Computed values

- Ti2Ag (I4/mmm), (101) surface, 11.4 Å film: EAM (force field) surface energy 1.36 J/m2
- HgCdTe2(11-20) surface (P3m1), 7.0 Å thick: MACE-MPA-0 (machine-learned potential) surface energy 0.12 J/m2
- SnAuCu(001) surface (I4/mmm), 13.0 Å thick: PBE surface energy 0.60 J/m2
- InGaAl2P4 (Cm), (010) surface, 9.8 Å film: r2SCAN (remark: doubtful: it includes the strain energy of another functional's geometry) surface energy 0.90 J/m2
- fluorite-type CoSi2 (Fm-3m), (111) surface, 9.2 Å film: LDA (remark: doubtful: it includes the strain energy of another functional's geometry) surface energy 1.87 J/m2
- GaIn2AsSb2(010) surface (Imm2), 11.4 Å thick: PBEsol surface energy 0.36 J/m2
- TaSi3C4(11-20) surface (P3m1), 6.3 Å thick: r2SCAN (remark: doubtful: it includes the strain energy of another functional's geometry) surface energy 2.32 J/m2
- Ge2N2O(110) surface (Imm2), 5.9 Å thick: PBE surface energy 1.46 J/m2